| compound | symmetry | theory | result |
|---|---|---|---|
| TaPd5Au2 | I4/mmm, #139 | r²SCAN | modulus of the gold nuclear quadrupole coupling e²Qq/h 23.2 MHz; highest pure quadrupole resonance frequency of gold 11.6 MHz |
| RbHgNpTe3 | Cmcm | r2SCAN+rVV10 | modulus of the mercury nuclear quadrupole coupling e²Qq/h 130 MHz; highest pure quadrupole resonance frequency of mercury 67.8 MHz |
| Sc4RuIr2Sn | R-3m | r²SCAN | modulus of the iridium nuclear quadrupole coupling e²Qq/h 35.6 MHz; highest pure quadrupole resonance frequency of iridium 17.8 MHz |
| Ba2Ir2In | Immm, #71 | r²SCAN | modulus of the iridium nuclear quadrupole coupling e²Qq/h 236 MHz; highest pure quadrupole resonance frequency of iridium 132 MHz |
| tetragonal Mn3Ge | I4/mmm | r²SCAN | modulus of the germanium nuclear quadrupole coupling e²Qq/h 6.87 MHz; highest pure quadrupole resonance frequency of germanium 1.14 MHz |
| C6H4BrHgNO2 | C2/c, #15 | r2SCAN+rVV10 | modulus of the mercury nuclear quadrupole coupling e²Qq/h 191 MHz; highest pure quadrupole resonance frequency of mercury 99.8 MHz |
| La4Bi3 | I-43d | r2SCAN+rVV10 | modulus of the bismuth nuclear quadrupole coupling e²Qq/h 160 MHz; highest pure quadrupole resonance frequency of bismuth 26.7 MHz |
| Ba3Sr2InAl5 | P-6m2, #187 | r²SCAN | modulus of the indium nuclear quadrupole coupling e²Qq/h 97.1 MHz; highest pure quadrupole resonance frequency of indium 16.2 MHz |
| MgCuAgAu | P4/nmm | r²SCAN | modulus of the gold nuclear quadrupole coupling e²Qq/h 135 MHz; highest pure quadrupole resonance frequency of gold 67.5 MHz |
| Ba8SrIn2 | Imm2, #44 | r²SCAN | modulus of the indium nuclear quadrupole coupling e²Qq/h 85.8 MHz; highest pure quadrupole resonance frequency of indium 14.3 MHz |
| Ca2Ir2Sn | C2/c | r²SCAN | modulus of the iridium nuclear quadrupole coupling e²Qq/h 285 MHz; highest pure quadrupole resonance frequency of iridium 154 MHz |
| Cu2HgSnTe4 | I-42m, #121 | r2SCAN+rVV10 | modulus of the mercury nuclear quadrupole coupling e²Qq/h 16.6 MHz; highest pure quadrupole resonance frequency of mercury 8.29 MHz |
| La2Au2Zn15 | R-3m, #166 | r²SCAN | modulus of the gold nuclear quadrupole coupling e²Qq/h 31.4 MHz; highest pure quadrupole resonance frequency of gold 15.7 MHz |
| La3AuSnS7 | P63 | r²SCAN | modulus of the gold nuclear quadrupole coupling e²Qq/h 512 MHz; highest pure quadrupole resonance frequency of gold 256 MHz |
| VNiRhIr | Pmmm, #47 | r²SCAN | modulus of the iridium nuclear quadrupole coupling e²Qq/h 216 MHz; highest pure quadrupole resonance frequency of iridium 112 MHz |
| La2Pt4AuSn3 | P-4m2, #115 | r²SCAN | modulus of the gold nuclear quadrupole coupling e²Qq/h 159 MHz; highest pure quadrupole resonance frequency of gold 79.6 MHz |
| Mn2AuGa | P4/mmm, #123 | r²SCAN | modulus of the gold nuclear quadrupole coupling e²Qq/h 37.6 MHz; highest pure quadrupole resonance frequency of gold 18.9 MHz |
| Ca2AuAl3 | P63/mmc | r²SCAN | modulus of the gold nuclear quadrupole coupling e²Qq/h 9.42 MHz; highest pure quadrupole resonance frequency of gold 4.71 MHz |
| Ca2OsIO6 | C2/m, #12 | r²SCAN | modulus of the osmium nuclear quadrupole coupling e²Qq/h 673 MHz; highest pure quadrupole resonance frequency of osmium 339 MHz |
| ScOsGe | P-62m, #189 | r²SCAN | modulus of the osmium nuclear quadrupole coupling e²Qq/h 486 MHz; highest pure quadrupole resonance frequency of osmium 247 MHz |
| SrAuSb | P63/mmc | r2SCAN+rVV10 | modulus of the gold nuclear quadrupole coupling e²Qq/h 526 MHz; highest pure quadrupole resonance frequency of gold 263 MHz |
| Sc2Rh5Ir | Pbam, #55 | r²SCAN | modulus of the iridium nuclear quadrupole coupling e²Qq/h 214 MHz; highest pure quadrupole resonance frequency of iridium 107 MHz |
| La4InGa | C2/m | r²SCAN | modulus of the gallium nuclear quadrupole coupling e²Qq/h 20.5 MHz; highest pure quadrupole resonance frequency of gallium 10.8 MHz |
| Sr2Ir2In | Immm, #71 | r²SCAN | modulus of the iridium nuclear quadrupole coupling e²Qq/h 282 MHz; highest pure quadrupole resonance frequency of iridium 151 MHz |